DFT results

At the r2SCAN+D3(BJ)-ATM level, HfSSe in P3m1 (+3% biaxial strain in the (0001) plane) shows a lowest optical phonon at the zone centre (negative if imaginary) of 110.1 cm⁻¹.
According to PBEsol, ZnNiTe<sub>2</sub> in P-3m1, No. 164 has a lowest optical phonon at the zone centre (negative if imaginary) of 86.71 cm⁻¹.
At the MACE-MPA-0 (machine-learned potential) level, AgCd<sub>2</sub>OH<sub>3</sub> in P4/mmm, No. 123 shows a lowest optical phonon at the zone centre (negative if imaginary) of -296.1 cm⁻¹.
According to LDA, ordered InSe<sub>0.5</sub>S<sub>0.5</sub> in P-6m2, No. 187 has a lowest optical phonon at the zone centre (negative if imaginary) of 25.63 cm⁻¹.
According to r²SCAN, GaScO3 in R-3c (on the lattice of InScO3) has a lowest optical phonon at the zone centre (negative if imaginary) of -40.00 cm⁻¹.
At the TPSS level, CuAu-I-type GaAs<sub>0.5</sub>Sb<sub>0.5</sub> shows a lowest optical phonon at the zone centre (negative if imaginary) of 61.28 cm⁻¹.
According to PBE, Ti2CN in P4/mmm has a lowest optical phonon at the zone centre (negative if imaginary) of 290.4 cm⁻¹.
At the PBEsol level, ordered Cd<sub>0.5</sub>Hg<sub>0.5</sub>Te in P-4m2, No. 115 (+1% biaxial strain in the (100) plane) shows a lowest optical phonon at the zone centre (negative if imaginary) of 25.11 cm⁻¹.
At the MACE-MPA-0 (machine-learned potential) level, YN in P6<sub>3</sub>/mmc, No. 194 shows a lowest optical phonon at the zone centre (negative if imaginary) of 126.2 cm⁻¹.
At the GFN1-xTB (tight binding) level, ordered AlSb<sub>0.25</sub>As<sub>0.75</sub> in P3m1, No. 156 shows a lowest optical phonon at the zone centre (negative if imaginary) of -29.76 cm⁻¹.
At the PBEsol level, LaB6 in Pm-3m (at 2.5 GPa) shows a lowest optical phonon at the zone centre (negative if imaginary) of 191.4 cm⁻¹.
At the PET-OMat-S (machine-learned potential) level, Na4CrPtF12 in R-3m shows a lowest optical phonon at the zone centre (negative if imaginary) of -128.5 cm⁻¹.
According to PET-MAD-S 1.6 (machine-learned potential), anti-CdI2-type Ag<sub>2</sub>O (+1.5% biaxial strain in the (0001) plane) has a lowest optical phonon at the zone centre (negative if imaginary) of 120.7 cm⁻¹.
According to PBEsol, zinc-blende GaN in F-43m, No. 216 (-1.2% biaxial strain in the (110) plane) has a lowest optical phonon at the zone centre (negative if imaginary) of 543.6 cm⁻¹.
According to PBE, tetragonal HfO<sub>2</sub> (+2% biaxial strain in the (001) plane, other dimensions held) has a lowest optical phonon at the zone centre (negative if imaginary) of -64.34 cm⁻¹.
According to PET-OMAD-S (machine-learned potential), Lu4IrAuAg2 in R-3m has a lowest optical phonon at the zone centre (negative if imaginary) of 50.03 cm⁻¹.
At the PBE level, ordered HgS<sub>0.5</sub>Se<sub>0.5</sub> in P3m1, No. 156 shows a lowest optical phonon at the zone centre (negative if imaginary) of 21.61 cm⁻¹.
At the r²SCAN level, AlCNi<sub>3</sub> in Pm-3m, No. 221 shows a lowest optical phonon at the zone centre (negative if imaginary) of 110.3 cm⁻¹.
According to EAM (force field), W<sub>2</sub>Mo in P-3m1, No. 164 (+3% biaxial strain in the (0001) plane, other dimensions held) has a lowest optical phonon at the zone centre (negative if imaginary) of 131.2 cm⁻¹.
According to SevenNet-l3i5 (machine-learned potential), Eu3STe2 in P-3m1 has a lowest optical phonon at the zone centre (negative if imaginary) of 52.12 cm⁻¹.
At the PBE level, PdCd<sub>3</sub> in Pm-3m, No. 221 shows a lowest optical phonon at the zone centre (negative if imaginary) of 84.59 cm⁻¹.
At the PBEsol level, Tl<sub>3</sub>Br<sub>2</sub>I in P-6m2, No. 187 shows a lowest optical phonon at the zone centre (negative if imaginary) of 29.16 cm⁻¹, a mean electronic relative permittivity of 5.595 and a long-wavelength refractive index (mean over directions) of 2.365.
According to MEAM (force field), MnFe<sub>3</sub>Ni<sub>12</sub> in P4/mmm, No. 123 has a lowest optical phonon at the zone centre (negative if imaginary) of 79.92 cm⁻¹.
According to RPBE, fluorite-type PtAl<sub>2</sub> (+2% biaxial strain in the (001) plane, other dimensions held) has a lowest optical phonon at the zone centre (negative if imaginary) of 200.1 cm⁻¹.
According to PET-OMat-S (machine-learned potential), Ti<sub>2</sub>SiN in R-3m, No. 166 has a lowest optical phonon at the zone centre (negative if imaginary) of 155.1 cm⁻¹.
According to GFN1-xTB (tight binding), In2PAs in P-4m2 (+2.4% shear strain between [110] and [001]) has a lowest optical phonon at the zone centre (negative if imaginary) of 33.32 cm⁻¹.
According to SevenNet-l3i5+D3(BJ) (machine-learned potential), InAlO<sub>3</sub> in R3m, No. 160 (+1.6% uniaxial strain along [0001]) has a lowest optical phonon at the zone centre (negative if imaginary) of 171.8 cm⁻¹.
At the GFN1-xTB (tight binding) level, hexagonal BN (+3% uniaxial strain along [11-20], other dimensions held) shows a lowest optical phonon at the zone centre (negative if imaginary) of 18.60 cm⁻¹.
According to PBE, NaFeAs in P4/nmm (+2% uniaxial strain along [001]) (remark: doubtful) has a lowest optical phonon at the zone centre (negative if imaginary) of 137.2 cm⁻¹.
According to RPBE, wurtzite GaAs in P6<sub>3</sub>mc, No. 186 (-1.5% biaxial strain in the (0001) plane) has a lowest optical phonon at the zone centre (negative if imaginary) of 57.67 cm⁻¹.
According to SevenNet-0 (machine-learned potential), TiRhAl<sub>2</sub> in I4/mmm, No. 139 (remark: doubtful) has a lowest optical phonon at the zone centre (negative if imaginary) of -91.98 cm⁻¹.
At the PBEsol level, rutile-type WO<sub>2</sub> shows a lowest optical phonon at the zone centre (negative if imaginary) of 135.5 cm⁻¹.